| crystal | space group | method | total magnetic moment per atom [μB/atom] |
|---|---|---|---|
| NbN | I41md | DFT (r2SCAN) | 0.00 |